Fe(BF4)3 [P6_3/m] / r2SCAN+U+rVV10 / theoretical minimum vertical gap between the valence and conduction bands 2.85 eV
Eu3GeO5 [Cmc2_1] / HSE / theoretical minimum vertical gap between the valence and conduction bands 1.51 eV
Sr2MnPdO6 [R-3] / HSE / theoretical minimum vertical gap between the valence and conduction bands 1.08 eV
Cd3BeTe4 [I-42m] / GW (G₀W₀@r2SCAN) / theoretical minimum vertical gap between the valence and conduction bands 2.35 eV / quasi-particle pole strength at the valence band top 0.78 / spectral weight of the quasiparticle peak at the CBM 0.80 / theoretical band-gap energy (incl. SOC) 2.09 eV / theoretical lowest direct energy gap with spin–orbit effects 2.09 eV
BaBi2O4 [R-3m] / HSE / theoretical minimum vertical gap between the valence and conduction bands 3.58 eV / theoretical band-gap energy (incl. SOC) 3.01 eV / theoretical lowest direct energy gap with spin–orbit effects 3.42 eV
Ba2CuCr2F14 [C2/c] / HSE / theoretical minimum vertical gap between the valence and conduction bands 2.12 eV
C3H3AgN2 [Pbca] / HSE / theoretical minimum vertical gap between the valence and conduction bands 3.84 eV / theoretical band-gap energy (incl. SOC) 3.82 eV
Li3AlSiO5 [Pna21] / HSE / theoretical minimum vertical gap between the valence and conduction bands 6.98 eV / theoretical band-gap energy (incl. SOC) 6.79 eV